Computed values

Calculations on HfTaC2(0 0 1) surface [P4/nmm] (9.0 Å slab) with HSE03 (remark: doubtful: it includes the strain energy of another functional's geometry) yield a surface energy of 1.8 J/m2.
With PET-OMat-S (machine-learned potential), we obtain for a neutral Fe vacancy defect (Vac(Fe)) (site 4 of 4) in Sc3TiFe8 [R3m] (relative to the pure elements, supercell of 36 atoms) a formation energy of 2.6 eV.
Calculations on UAu2Al [Pnma] with DFT (PBEsol) (remark: not the ground state) yield a density of states within about 0.4 eV of the Fermi level of 1.830 states/eV per atom, a spin polarisation near the Fermi level of 72.22 % and a largest spin moment on one atom of 2.042 μB.
Calculations on a (110) film of TiNb (about 10 Å thick, with Ga for the outermost Nb) with DFT (PBEsol) yield a mean distance to the nearest neighbour of 2.708 Å, a height between the outermost atoms of 7.082 Å and a distance from a replaced site to the nearest atom of the rest of the film of 2.763 Å.